According to PET-OMat-S (machine-learned potential), Cu3VSe3S (space group R3m) has a heat of formation of -0.52 eV atom⁻¹.

At the MACE-MPA-0 (machine-learned potential) level, AgCuGeSe3 (space group Cm) shows a heat of formation of -0.23 eV atom⁻¹.

At the PET-MAD-S 1.6+D3(BJ) (machine-learned potential) level, LuF3 (lutetium fluoride) (space group P-3c1) shows a heat of formation of -4.41 eV atom⁻¹. As measured, LuF3 (orthorhombic, Pnma) has a formation enthalpy of -1701 kJ/mol, or -4.407 eV/atom.

According to WC, ilmenite-type zinc metatitanate (remark: doubtful: it includes the strain energy of another functional's geometry) has a heat of formation of -2.55 eV atom⁻¹. As measured, it has a formation enthalpy of -309.1 kcal/mol (298 K).

At the AM05 level, Pb3CdSe2Te2 (space group R3m) (remark: doubtful: it includes the strain energy of another functional's geometry) shows a heat of formation of -0.42 eV atom⁻¹.

According to PBEsol, FeSi-type chromium monosilicide has a heat of formation of -0.37 eV atom⁻¹. When it is measured, the formation enthalpy is -15 kcal/mol (298 K).

At the PBE level, Ti3Ni (space group Pm-3m) shows a heat of formation of -0.08 eV atom⁻¹.

At the r2SCAN level, HfPtSi2 (space group Pmn21) (remark: doubtful: it includes the strain energy of another functional's geometry) shows a heat of formation of -0.62 eV atom⁻¹.

According to PBEsol, MoAlSi (space group P3212) has a heat of formation of -0.46 eV atom⁻¹.

According to r2SCAN, Zn3CdSe2STe (space group Pmm2) has a heat of formation of -0.76 eV atom⁻¹.

At the WC level, Al3InP4 (space group P-43m) (remark: doubtful: it includes the strain energy of another functional's geometry) shows a heat of formation of -0.48 eV atom⁻¹.

According to rVV10, Ge2SSe (space group P21/m) has a heat of formation of -0.34 eV atom⁻¹.

At the PET-MAD-S 1.6 (machine-learned potential) level, NaLiAg2Cl4 (space group Pmm2) shows a heat of formation of -1.36 eV atom⁻¹.

According to PET-OMAD-S+D3(BJ) (machine-learned potential), a sheet of Sb2Se3 (space group Pnma) (1 layer) has a heat of formation of -0.05 eV atom⁻¹.

At the SevenNet-0 (machine-learned potential) level, Na2ZnGeO4 (space group C2221) shows a heat of formation of -1.75 eV atom⁻¹.

At the PBEsol level, TaAsP (space group C2/m) shows a heat of formation of -0.64 eV atom⁻¹.